- Zn2Si2SbAs3 [C2], point defect V_Si: r²SCAN with HSE06 band edges (remark: further charges may be stable) (2-/3-) charge transition level above the VBM 1.23 eV, (2-/3-) charge transition level below the CBM 0.15 eV
- SnMg2GeN4 [Pmn21], point defect Nd_Mg: HSE (remark: 4f levels left out) (+/0) charge transition level above the VBM 2.70 eV, (+/0) charge transition level below the CBM 0.03 eV
- ordered Cd0.5Zn0.5Te [P3m1], point defect Te_Zn: r²SCAN+rVV10 with HSE06 band edges (remark: further charges may be stable) (+/0) charge transition level above the VBM 0.21 eV, (+/0) charge transition level below the CBM 1.47 eV, (0/2-) charge transition level above the VBM 1.14 eV, (0/2-) charge transition level below the CBM 0.55 eV
- Al4C2SeS [I-4], point defect V_C, on the 2a site, fractional coordinates 0, 0, 0: r²SCAN with HSE06 band edges (remark: further charges may be stable) (2+/+) charge transition level above the VBM 1.20 eV, (2+/+) charge transition level below the CBM 1.08 eV, (+/0) charge transition level above the VBM 1.63 eV, (+/0) charge transition level below the CBM 0.66 eV
- alpha-boron suboxide, point defect V_B, site multiplicity 18, Wyckoff letter h, frac. coords 0.16 0.84 0.14: HSE (+/0) charge transition level above the VBM 0.28 eV, (+/0) charge transition level below the CBM 2.52 eV, (0/-) charge transition level above the VBM 1.29 eV, (0/-) charge transition level below the CBM 1.51 eV
- delta′-strontium metasilicate, point defect Mn_Sr, 4e Wyckoff site, (x, y, z) = (0.26, 0.59, 0.34): r²SCAN with HSE06 band edges (remark: further charges may be stable) (2+/+) charge transition level above the VBM 0.41 eV, (2+/+) charge transition level below the CBM 6.10 eV, (+/0) charge transition level above the VBM 1.78 eV, (+/0) charge transition level below the CBM 4.73 eV, (0/2-) charge transition level above the VBM 5.58 eV, (0/2-) charge transition level below the CBM 0.93 eV
- BaCsB3O6 [P321], point defect V_O, 6g site at (0.09, 0.5, 0.7): HSE (remark: further charges may be stable) (2+/0) charge transition level above the VBM 2.87 eV, (2+/0) charge transition level below the CBM 2.79 eV
- barium lanthanum platinum oxide (BaLa2PtO5) [P4/mbm], point defect Zr_La: HSE (remark: further charges may be stable) (+/-) charge transition level above the VBM 2.74 eV, (+/-) charge transition level below the CBM 0.93 eV, (-/3-) charge transition level above the VBM 2.90 eV, (-/3-) charge transition level below the CBM 0.77 eV